First-principles data

compound, symmetry, theory, result
tetragonal Th3Ga2, P4/mbm, DFT-r2SCAN, mean Bader charge (Th) 0.92 e; mean Bader charge (Ga) -1.38 e
rhombohedral Sr3Y3MgSe8, R-3m, r²SCAN+rVV10, mean Bader charge (Sr) 1.46 e; mean Bader charge (Y) 1.91 e; mean Bader charge (Mg) 1.69 e; mean Bader charge (Se) -1.48 e
monoclinic LiTl2LuBr6, P21/c, r²SCAN+rVV10, mean Bader charge (Li) 0.92 e; mean Bader charge (Tl) 0.72 e; mean Bader charge (Lu) 2.04 e; mean Bader charge (Br) -0.73 e
monoclinic Mg7In2Ga2, C2/m, DFT-r2SCAN, mean Bader charge (Mg) 1.23 e; mean Bader charge (In) -1.37 e; mean Bader charge (Ga) -2.94 e
cubic AgPd4Te8, F-43m, r²SCAN+rVV10, mean Bader charge (Ag) 0.06 e; mean Bader charge (Pd) -0.12 e; mean Bader charge (Te) 0.06 e
laurionite-type Pb(OH)Br, -, DFT-r2SCAN, mean Bader charge (Pb) 1.36 e; mean Bader charge (O) -1.24 e; mean Bader charge (H) 0.57 e; mean Bader charge (Br) -0.69 e
Ba3FeSb2O9, C2/m, r²SCAN+U, mean Bader charge (Ba) 1.59 e; mean Bader charge (Fe) 1.54 e; mean Bader charge (Sb) 2.99 e; mean Bader charge (O) -1.37 e
AcRuIrGe2, I-4m2, DFT-r2SCAN, mean Bader charge (Ac) 1.75 e; mean Bader charge (Ru) -0.50 e; mean Bader charge (Ir) -1.05 e; mean Bader charge (Ge) -0.10 e